We ran mBJ on Rb2Zn3(SeO3)4 [No. 14] (using the r²SCAN-relaxed structure) and found that its calculated least direct gap is 5.58 eV. We ran PBEsol-1/2 on NaInTe2 [No. 140] (structure relaxed with r2SCAN+rVV10) and found that its calculated least direct gap is 1.61 eV. We ran LDA on beta-CdTeO3 and found that its calculated least direct gap is 2.61 eV. When Fe2BP3O12 [No. 176] is calculated with BLYP, the calculated least direct gap is 1.30 eV.